GGA-PBEsol predicts that Lu2C3N6 (R-3c) (-0.8% uniaxial strain along [1-100]) has a static k value of 9. N12 predicts that ordered Cd0.5Hg0.5Se (Cm) (remark: without LO-TO splitting) has a highest-frequency Γ mode without LO–TO splitting of 176 cm⁻¹. vdW-DF2 gives PPt3Sr (P4mm) a theoretical band gap E_g of 0.0 eV. In experiments on PPt3Sr (P4/nmm), the band gap is 0 eV (a metal, no gap). MACE-MPA-0 (machine-learned potential) predicts that CRhW2 (P6_3/mmc) (remark: without LO-TO splitting) has a highest-frequency Γ mode without LO–TO splitting of 444 cm⁻¹. HSE06 hybrid DFT gives BiHf2NaO6 (Imm2) (under uniaxial strain of -2% in the [001] direction) (remark: without LO-TO splitting) a highest-frequency Γ mode without LO–TO splitting of 809 cm⁻¹. HSEsol gives GaTiZn (P-6m2) (remark: without LO-TO splitting) a highest-frequency Γ mode without LO–TO splitting of 272 cm⁻¹. SevenNet-l3i5+D3(BJ) (machine-learned potential) predicts that CuNbF6 (Fm-3m) (remark: without LO-TO splitting) has a highest-frequency Γ mode without LO–TO splitting of 601 cm⁻¹. GGA-PBEsol predicts that GePb5Te6 (C2/m) (remark: doubtful) has an average ε_∞ of 34.63 and a polarization-averaged long-wavelength refractive index of 5.885. r2SCAN meta-GGA gives Ag2Rh5 (I4/mmm) a D_calc of 11.80 g/cm³, an avg. NN distance r_NN of 2.671 Å, a lattice parameter along the a axis of 2.720 Å, a cell parameter along the c axis of 27.78 Å and a mean distance d_avg of the 12 nearest atoms from the Rh site of 2.714 Å. GGA-PBEsol predicts that AgFPbSe (P4/nmm) ((001) biaxial strain, ε = -1%) has an energy relative to the unstrained structure of 1.040 meV/atom and a direction-averaged in-plane stress σ_ip (positive for tension) of -0.866 GPa. PBE0 predicts that CaMg2H6 (P4/mmm) (on the lattice of SrMg2H6) has a theoretical band gap E_g of 4.2 eV. r2SCAN meta-GGA predicts that Cu2Nb3 (I4/mmm) has a lattice parameter along the a axis of 3.290 Å, a cell parameter along the c axis of 14.46 Å, a D_calc of 8.612 g/cm³, an avg. NN distance r_NN of 2.679 Å and a mean bond length at the Cu site for 14-fold coordination of 2.880 Å.